- Cu2 Ge1 Hg1 S3 Te1 in Cm: HSE06 volume 22.2 Å³/atom
- Al4 Rh1 Ru3 in Cmmm: SCAN (remark: doubtful: it includes the strain energy of another functional's geometry) formation energy -0.99 eV/atom